DFT results

formula	symmetry	system	method	remark	result	measured
4H-SiC	P63mc	+1.6% (11-20) biaxial strain	DFT-PBEsol	-	lattice constant a 3.117 Å; lattice constant c 10.26 Å; density 3.120 g/cm³; mean distance to the nearest neighbour 1.898 Å; shortest distance from Si to its first shell of neighbours 1.897 Å; longest distance from Si to its first shell of neighbours 1.924 Å	unstrained SiC (4H, P63mc): a = 3.08 Å (may contain about 1 at% Al, X-ray diffraction); unstrained SiC (mixed 4H and 6H, P63mc): density 3.21 g/cm³ (ceramic, sintered with 1.5 wt% C added, about 0.6 wt% O in powder)
SnGe2Sb2Te6	R3m	-	rev-vdW-DF2	-	density of states within about 0.4 eV of the Fermi level 0.265 states/eV per atom	-
CdSeO3	Pnma	+2.4% (010) biaxial strain	DFT-PBEsol	-	energy relative to the unstrained cell 5.307 meV/atom; mean in-plane stress, positive in tension 2.737 GPa	-
PdCo	P-3m1	-	DFT-PBE	-	volume 13 Å³/atom	-
MnCdTe2	P-3m1	-	DFT (LDA)	-	magnetic moment 1.2 μB/atom	-
ordered GeZr0.5Hf0.5O3	Pmm2	-	DFT-r2SCAN	-	density 6.152 g/cm³; mean distance to the nearest neighbour 2.045 Å; lattice constant a 4.015 Å; lattice constant b 8.035 Å; lattice constant c 4.275 Å; mean distance from the Hf site to its 5 nearest neighbours 2.027 Å	-
TaGe	R-3m	-	DFT (LDA)	doubtful: it includes the strain energy of another functional's geometry	formation energy 0.5 eV/atom	-
ordered In0.5Sc0.5N	P-4m2	+1% (001) biaxial strain	GW (G0W0 from PBE)	-	theoretical band gap 2.1 eV	-
TiSi2O6	C2	-0.75% (001) biaxial strain	PET-MAD-S 1.6 (machine-learned potential)	-	volume 14 Å³/atom	-
SnTiS4	P-3m1	+0.8% (0001) biaxial strain	DFT (LDA)	-	energy relative to the unstrained cell 1.384 meV/atom; mean in-plane stress, positive in tension 1.399 GPa	-
Pd3Ni	Pm-3m	-	DFT-PBEsol	-	density 11.51 g/cm³; mean distance to the nearest neighbour 2.682 Å; lattice constant a 3.792 Å; mean distance from the Pd site to its 12 nearest neighbours 2.682 Å	-
ordered MgS0.5Se0.5	P3m1	-	HSE06+D3(BJ)	-	theoretical band gap 3.8 eV	-